First-principles data

crystal	symmetry	case	functional	remark	result
Al7NP3As3	R3m	-	TASK	-	calculated energy band gap 1.44 eV
InAl5As5Sb	Cm	-	HSE06	-	calculated energy band gap 1.69 eV
tetragonal beta-bismuth oxide	-	-	r2SCAN	doubtful	direction-averaged hole mass mh (harmonic mean) 2.367 mₑ
La3Zn2N3P2	I4/mmm	-	r2SCAN	-	V/N 17.0 Å^3/atom
Zr2GePTe2	P-4m2	-	r2SCAN+D3(BJ)	doubtful: two programs disagree under rev-vdW-DF2	V/N 22.9 Å^3/atom
C15Bi2O15W3	P-1	-	r2SCAN+rVV10	-	maximum first-shell bond length around oxygen 1.151 Å
TiNi5Cu2	I4/mmm	-1.6% biaxial strain in the (001) plane	HSE12	-	calculated energy band gap 0.00 eV
HfGe2SiO8	Cmmm	-	LAK	-	direction-averaged hole mass mh (harmonic mean) 1.744 mₑ
Sc4PSeS2	P2/m	+1% biaxial strain in the (100) plane	r2SCAN	-	cell length a 6.437 Å; b lattice parameter 3.779 Å; lattice parameter c 6.619 Å; theoretical density 3.876 g/cc; average distance from each atom to its closest neighbor 2.625 Å; shortest bond length from Se to its first coordination sphere 2.743 Å
LaYNi4Si4	Cmmm	-	HSE06	-	formation energy -0.84 eV/atom
MnCo2Al3	I4/mmm	-	r2SCAN+SOC	doubtful: the run may have ended in a false, metastable or unconverged electronic or spin state	DOS near EF (about ±0.4 eV) 0.534 states/eV per atom; highest spin magnetic moment among all atomic sites 3.062 μB; largest magnitude of the atomic orbital moment μL 0.022 μB
KTlO	C2/m	-0.8% uniaxial strain along [100]	GW (G0W0 from HSE06)	-	calculated energy band gap 2.41 eV
PbHg4Se5	I-4m2	-	r2SCAN	-	formation energy -0.26 eV/atom
TcCuF6	R-3	+1.5% biaxial strain in the (0001) plane	PBEsol	-	calculated energy band gap 0.00 eV
titanium diselenide	Pbcn	on the lattice of PbSe2	r2SCAN	-	average distance from each atom to its closest neighbor 2.387 Å; mean distance between the titanium site and the 6 closest atoms 2.939 Å
tungsten oxytetrabromide	I4	-	HSE06	-	calculated energy band gap 1.80 eV